Simulation summary

compound  system  method  remark  result
ligand-exchange equilibrium [Al(H2O)6]³⁺ + SO3²⁻ ⇄ [Al(HSO3)(OH)(H2O)4]⁺ + H2O in aqueous medium  ligand, in any protonation state: sulfite  LC-ωPBE-D3(BJ)/SMD//B3LYP-D4 with no outer waters  the same calculation in ωB97M-V/SMD missed its lab check; the method's mean absolute error on like measurements is 8.8 log units  log10 of the stability constant at 25 °C 25.9
formation of [AgI(H2O)] from [Ag(H2O)4]⁺ and I⁻ in aqueous solution with release of 3 H2O  -  PBE0-D3(BJ)/SMD//B3LYP-D4 with 12 explicit outer waters  the same calculation in ωB97M-V/SMD missed its lab check; the method's mean absolute error on like measurements is 2.2 log units  log10 of the stability constant at 25 °C 6.4
the aqueous equilibrium [IrCl2(H2O)4]⁺ + Cl⁻ ⇌ [IrCl3(H2O)3] + H2O  -  r2SCAN-D4/SMD//B3LYP-D4 with no outer waters  the same calculation in ωB97M-V/SMD missed its lab check; the method's mean absolute error on like measurements is 8.8 log units  log10 of the stability constant at 25 °C 13.2
binding of F⁻ to [ZnF2(H2O)4] in water to give [ZnF3(H2O)2]⁻ and 2 H2O  -  DLPNO-CCSD(T)/CBS//B3LYP-D4 plus ωB97M-V/SMD solvation with no outer waters  the same calculation in ωB97M-V/SMD missed its lab check; the method's mean absolute error on like measurements is 9.5 log units  log10 of the stability constant at 25 °C 14.0
ligand exchange reaction [Ce(H2O)8]³⁺ + C5H7O2⁻ → [Ce(C5H7O2)(H2O)7]²⁺ + H2O in water  ligand, in any protonation state: acetylacetonate  r2SCAN-D4/SMD//B3LYP-D4 with no outer waters  the same calculation in ωB97M-V/SMD missed its lab check; the method's mean absolute error on like measurements is 8.8 log units; Ce's f orbital was held fixed, which can move it by several kJ/mol  log10 of the stability constant at 25 °C 14.9
aqueous-phase ligand substitution [Co(H2O)6]²⁺ + C2H4NO2⁻ → [Co(C2H4NO2)(H2O)4]⁺ + 2 H2O  ligand, in any protonation state: glycinate  PBE0-D3(BJ)/SMD//B3LYP-D4 with 12 explicit outer waters  the same calculation in ωB97M-V/SMD missed its lab check; the method's mean absolute error on like measurements is 2.2 log units  log10 of the stability constant at 25 °C 8.0
conversion of [Cu(NH2OH)(H2O)3]⁺ plus NH2OH to [Cu(NH2OH)2(H2O)]⁺ plus 2 H2O in aqueous medium  ligand, in any protonation state: hydroxylamine  LC-ωPBE-D3(BJ)/SMD//B3LYP-D4 with no outer waters  the same calculation in ωB97M-V/SMD missed its lab check; the method's mean absolute error on like measurements is 8.8 log units  log10 of the stability constant at 25 °C 6.1
the aqueous equilibrium [In(NH3)5(H2O)]³⁺ + NH3 ⇌ [In(NH3)6]³⁺ + H2O  -  PBE0-D3(BJ)/SMD//B3LYP-D4 with 12 explicit outer waters  the same calculation in ωB97M-V/SMD missed its lab check; the method's mean absolute error on like measurements is 2.2 log units  log10 of the stability constant at 25 °C 1.2
[Fe(H2O)6]3+ + C6H4NO2- = [Fe(C6H4NO2)(H2O)4]2+ + 2 H2O (aqueous)  ligand, in any protonation state: picolinate  PBE0-D3(BJ)/SMD//B3LYP-D4 with no outer waters  the same calculation in ωB97M-V/SMD missed its lab check; the method's mean absolute error on like measurements is 8.8 log units  log10 of the stability constant at 25 °C 21.2
aqueous-phase substitution reaction [Au(H2O)2]⁺ + C6H5N3 → [Au(C6H5N3)(H2O)]⁺ + H2O  ligand, in any protonation state: benzotriazole  PBE0-D3(BJ)/SMD//B3LYP-D4 with 12 explicit outer waters  the same calculation in ωB97M-V/SMD missed its lab check; the method's mean absolute error on like measurements is 2.2 log units  log10 of the stability constant at 25 °C 9.9
ligand-exchange equilibrium [Fe(H2O)6]³⁺ + C2H6O7P2²⁻ ⇄ [Fe(C2H7O7P2)(OH)(H2O)4]⁺ + H2O in aqueous medium  ligand, in any protonation state: 1-hydroxyethane-1,1-diphosphonate  ωB97M-V/C-PCM//B3LYP-D4 with no outer waters  the same calculation in ωB97M-V/SMD missed its lab check  log10 of the stability constant at 25 °C 37.2
displacement of 2 H2O from [Zn(H2O)6]²⁺(aq) by C2H8N2(aq) to form [Zn(C2H8N2)(H2O)4]²⁺(aq)  ligand, in any protonation state: ethylenediamine  ωB97M-V/SMD//B3LYP-D4 with no outer waters  this method missed its lab check; the method's mean absolute error on like measurements is 8.1 log units  log10 of the stability constant at 25 °C 11.3; standard reaction free energy ΔG° at 25 °C -64.6 kJ mol⁻¹
the aqueous equilibrium [Cu(H2O)6]²⁺ + C2H4NO2⁻ ⇌ [Cu(C2H4NO2)(H2O)3]⁺ + 3 H2O  ligand, in any protonation state: acetohydroxamate  PBE0-D3(BJ)/SMD//B3LYP-D4 with 12 explicit outer waters  the same calculation in ωB97M-V/SMD missed its lab check; the method's mean absolute error on like measurements is 2.2 log units  log10 of the stability constant at 25 °C 11.9
the aqueous equilibrium [Ni(H2O)6]²⁺ + C5H5N ⇌ [Ni(C5H5N)(H2O)5]²⁺ + H2O  ligand, in any protonation state: pyridine  r2SCAN-D4/SMD//B3LYP-D4 with 12 explicit outer waters  the same calculation in ωB97M-V/SMD missed its lab check; the method's mean absolute error on like measurements is 1.9 log units  log10 of the stability constant at 25 °C 6.8
aqueous-phase ligand substitution [Cd(H2O)7]²⁺ + C2H6O7P2²⁻ → [Cd(C2H6O7P2)(H2O)4] + 3 H2O  ligand, in any protonation state: 1-hydroxyethane-1,1-diphosphonate  ωB97M-V/SMD//B3LYP-D4 with 12 explicit outer waters  this method missed its lab check; the method's mean absolute error on like measurements is 1.8 log units  log10 of the stability constant at 25 °C 7.1; standard reaction free energy ΔG° at 25 °C -40.3 kJ mol⁻¹
reaction [Co(H2O)6]²⁺(aq) + I⁻(aq) ⇌ [CoI(H2O)5]⁺(aq) + H2O  -  r2SCAN-D4/SMD//B3LYP-D4 with no outer waters  the same calculation in ωB97M-V/SMD missed its lab check; the method's mean absolute error on like measurements is 8.8 log units  log10 of the stability constant at 25 °C 3.7
ligand exchange reaction [Mo(H2O)6]³⁺ + H2PO4⁻ → [Mo(H2PO4)(H2O)5]²⁺ + H2O in water  ligand, in any protonation state: phosphate  ωB97M-V/SMD//B3LYP-D4 with no outer waters  this method missed its lab check; the method's mean absolute error on like measurements is 8.1 log units  log10 of the stability constant at 25 °C 10.3; standard reaction free energy ΔG° at 25 °C -58.7 kJ mol⁻¹
the aqueous equilibrium [Co(H2O)6]³⁺ + C2H3N3 ⇌ [Co(C2H3N3)(H2O)5]³⁺ + H2O  ligand, in any protonation state: 1,2,4-triazole  ωB97M-V/SMD//B3LYP-D4 with no outer waters  this method missed its lab check; the method's mean absolute error on like measurements is 8.1 log units  log10 of the stability constant at 25 °C 7.4; standard reaction free energy ΔG° at 25 °C -42.5 kJ mol⁻¹
[Fe(H2O)6]³⁺(aq) + C4H4O6²⁻(aq) ⇌ [Fe(C4H4O6)(H2O)4]⁺(aq) + 2 H2O  ligand, in any protonation state: L-tartrate  ωB97M-V/SMD//B3LYP-D4 with no outer waters  this method missed its lab check; the method's mean absolute error on like measurements is 8.1 log units  log10 of the stability constant at 25 °C 23.3; standard reaction free energy ΔG° at 25 °C -132.7 kJ mol⁻¹
the aqueous equilibrium [CeF5]²⁻ + F⁻ ⇌ [CeF6]³⁻  -  LC-ωPBE-D3(BJ)/SMD//B3LYP-D4 with no outer waters  the same calculation in ωB97M-V/SMD missed its lab check; the method's mean absolute error on like measurements is 8.8 log units  log10 of the stability constant at 25 °C 4.4
ligand exchange reaction [Al(H2O)6]³⁺ + C2H3O2⁻ → [Al(C2H3O2)(H2O)5]²⁺ + H2O in water  ligand, in any protonation state: acetate  ωB97M-V/SMD//B3LYP-D4 with 12 explicit outer waters  this method missed its lab check; the method's mean absolute error on like measurements is 1.8 log units  log10 of the stability constant at 25 °C 3.9; standard reaction free energy ΔG° at 25 °C -22.1 kJ mol⁻¹
the aqueous equilibrium [In(H2O)6]³⁺ + C2H3O3⁻ ⇌ [In(C2H3O3)(H2O)4]²⁺ + 2 H2O  ligand, in any protonation state: glycolate  ωB97M-V/SMD//B3LYP-D4 with no outer waters  this method missed its lab check; the method's mean absolute error on like measurements is 8.1 log units  log10 of the stability constant at 25 °C 10.0; standard reaction free energy ΔG° at 25 °C -57.2 kJ mol⁻¹
the aqueous equilibrium [In(H2O)6]³⁺ + CH4N2S ⇌ [In(CH4N2S)(H2O)5]³⁺ + H2O  ligand, in any protonation state: thiourea  LC-ωPBE-D3(BJ)/SMD//B3LYP-D4 with no outer waters  the same calculation in ωB97M-V/SMD missed its lab check; the method's mean absolute error on like measurements is 8.8 log units  log10 of the stability constant at 25 °C 3.4
the aqueous equilibrium [GaCl4]⁻ + Cl⁻ ⇌ [GaCl5]²⁻  -  r2SCAN-D4/SMD//B3LYP-D4 with 12 explicit outer waters  the same calculation in ωB97M-V/SMD missed its lab check; the method's mean absolute error on like measurements is 1.9 log units; a species often fell apart among outer waters  log10 of the stability constant at 25 °C -6.2